We ran HISS on H_i near the a-La2O3/a-HfO2 interface (2.6 Å from interface 1 in a-HfO2, bonded to 1 O for q = +1 and to 1 Hf + 2 La for q = -1) (remark: one site in one model; a metastable level in HSE06; the H stays a proton, with its electrons on the stack's own atoms; a charge may be bound only by the small cell; its depth differs with its charge; the same calculation in HSE06 missed its lab check) and found that its thermodynamic transition level ε(0/-1) relative to the valence band maximum of amorphous La2O3 is 1.89 eV.